Calculated properties

crystal, space group, system, functional, remark, result
Hf₂TaS₃Se₃, -, "vanadium substituting for Ta in a sheet, with 14.3% vanadium", DFT (PBEsol), -, DOS near E_F (about ±0.4 eV) 0.371 states/eV per atom; spin polarization near E_F 8.70 %; net spin magnetization integrated over the cell 2.05 μB; largest single-site spin moment (m_max) 1.630 μB
trigonal PdNi₃In₆, P3m1, "neutral interstitial C atom, calculated in a cell of 30 atoms", DFT (r2SCAN), -, DOS near E_F (about ±0.4 eV) 0.311 states/eV per atom
tetragonal BaMn₂Sn₂, I4/mmm, "neutral vacancy on the Ba sublattice, calculated in a cell of 25 atoms", hybrid DFT (HSE06), -, DOS near E_F (about ±0.4 eV) 0.258 states/eV per atom; net spin magnetization integrated over the cell 0.000 μB; largest single-site spin moment (m_max) 4.352 μB
NiAs-type IrSn, P63/mmc, "Bi substituting for Ir, 8.33% Bi", DFT (PBEsol), -, DOS near E_F (about ±0.4 eV) 0.521 states/eV per atom
tetragonal TiTaRuAl₅, P4/mmm, -, hybrid DFT (HSE06), -, DOS near E_F (about ±0.4 eV) 0.440 states/eV per atom
orthorhombic Y₂Pd₃RhGe₄, C222, "Cu substituting for Pd (4-fold site), 1 of 9 replaced", DFT (r2SCAN), -, DOS near E_F (about ±0.4 eV) 0.478 states/eV per atom
cubic Mo₆IrCu, Pm3̄, "Ag substituting for Cu, 1 of 4 replaced", DFT (r2SCAN), -, DOS near E_F (about ±0.4 eV) 0.950 states/eV per atom
tetragonal CrGaAl₂, I4/mmm, "Sb substituting for Cr, 1 of 8 replaced", DFT (r2SCAN), -, DOS near E_F (about ±0.4 eV) 0.314 states/eV per atom; spin polarization near E_F -0.14 %; net spin magnetization integrated over the cell 2.89 μB; largest single-site spin moment (m_max) 3.103 μB
orthorhombic FeCo₆Ga₅, Cmmm, -, DFT (r2SCAN), -, DOS near E_F (about ±0.4 eV) 0.510 states/eV per atom; spin polarization near E_F 0.20 %; largest single-site spin moment (m_max) 3.025 μB
tetragonal Co₂AuS₄, I4₁/amd, "neutral vacancy on the Co sublattice, calculated in a cell of 28 atoms", DFT (PBEsol), -, DOS near E_F (about ±0.4 eV) 0.536 states/eV per atom
cubic LiSr₄Fe₃O₁₂, Im3̄m, "neutral vacancy on the O sublattice (next to 2 Fe), calculated in a cell of 40 atoms", DFT-LDA, -, DOS near E_F (about ±0.4 eV) 0.301 states/eV per atom; spin polarization near E_F 35.59 %; largest single-site spin moment (m_max) 2.552 μB
tetragonal Sc₂SbTe, P4/mmm, "S substituting for Te, 1 of 8 replaced", DFT-LDA, doubtful, DOS near E_F (about ±0.4 eV) 0.499 states/eV per atom
orthorhombic Ba₂AgZn₃, Fmmm, "Cd substituting for Ag, 1 of 4 replaced", r2SCAN+SOC, -, DOS near E_F (about ±0.4 eV) 0.708 states/eV per atom
monoclinic Sn₂Si₅C, Pm, "neutral Si antisite on the C site, calculated in a cell of 32 atoms", DFT (r2SCAN), -, DOS near E_F (about ±0.4 eV) 0.179 states/eV per atom
CSi7, P-4m2, "neutral C vacancy, 32-atom cell", SCAN, -, DOS near E_F (about ±0.4 eV) 0.074 states/eV per atom
Pd8TaIn7, Cmmm, middle pair, DFT (r2SCAN), -, DOS near E_F (about ±0.4 eV) 0.407 states/eV per atom
orthorhombic ZrTa₂N₄, Cmcm, -, rev-vdW-DF2, -, DOS near E_F (about ±0.4 eV) 0.383 states/eV per atom
tetragonal SrRu₂GeP, I4mm, "Co substituting for Ru, 1 of 10 replaced", hybrid DFT (HSE06), -, DOS near E_F (about ±0.4 eV) 0.294 states/eV per atom
HfCo2B2, I4/mmm, "P substituting for B, 1 in 10", DFT (r2SCAN), -, DOS near E_F (about ±0.4 eV) 0.388 states/eV per atom
ZrCoZn4, Pmma, "neutral Zn-on-Co antisite, 24-atom cell", DFT (r2SCAN), -, DOS near E_F (about ±0.4 eV) 0.447 states/eV per atom
triclinic In₅AlAs₆, P1̄, "neutral vacancy on the In sublattice (site 3 of 3), calculated in a cell of 36 atoms", rMS-RPBEl, -, DOS near E_F (about ±0.4 eV) 0.433 states/eV per atom
cubic Cu₇P, Fm3̄m, -, DFT-LDA, -, DOS near E_F (about ±0.4 eV) 0.271 states/eV per atom
tetragonal Nb₆VPt, I4/mmm, "neutral vanadium antisite on the Nb site (next to 12 Nb, 1 Pt and 1 V), calculated in a cell of 32 atoms", DFT (PBEsol), -, DOS near E_F (about ±0.4 eV) 0.941 states/eV per atom
luzonite (Cu₃AsS₄), -, "Cd substituting for As, 1 of 4 replaced", DFT (PBEsol), -, DOS near E_F (about ±0.4 eV) 0.444 states/eV per atom
tetragonal Fe₂Pt₅Ni₃, P4/mmm, "Ir substituting for Pt (site 2 of 3), with 20% iridium", r2SCAN+SOC, -, DOS near E_F (about ±0.4 eV) 0.953 states/eV per atom; net spin magnetization integrated over the cell 11.15 μB; largest single-site spin moment (m_max) 3.253 μB; magnitude of the largest atomic orbital magnetic moment 0.126 μB
MoSn2, I4/mcm, "Al substituting for Sn, 1 in 16", hybrid DFT (HSE06), -, DOS near E_F (about ±0.4 eV) 0.332 states/eV per atom
TaPd2, Immm, "Ga substituting for Pd, 1 in 18", DFT (r2SCAN), -, DOS near E_F (about ±0.4 eV) 0.524 states/eV per atom
hexagonal W₅Mo₂C₇, P6̄m2, "Zr substituting for W (site 1 of 3), with 6.67% zirconium", hybrid DFT (HSE06), -, DOS near E_F (about ±0.4 eV) 0.166 states/eV per atom
Hf₂TiTe₆, -, 2D sheet, hybrid DFT (HSE06), doubtful, DOS near E_F (about ±0.4 eV) 0.186 states/eV per atom
monoclinic hafnium triselenide (HfSe₃), P2₁/m, -, rVV10, "doubtful: the average over energy may be far from the value at the Fermi level itself, and can even change the other way", DOS near E_F (about ±0.4 eV) 0.140 states/eV per atom
trigonal Hf₃Rh₂NiGa₃, P31m, "neutral Ga antisite on the Hf site, calculated in a cell of 27 atoms", DFT (r2SCAN), -, DOS near E_F (about ±0.4 eV) 0.463 states/eV per atom
tetragonal Pt₉ZnIn₂, P4/mmm, "Au substituting for Pt (site 1 of 4), 1 of 18 replaced", optB88-vdW, -, DOS near E_F (about ±0.4 eV) 0.700 states/eV per atom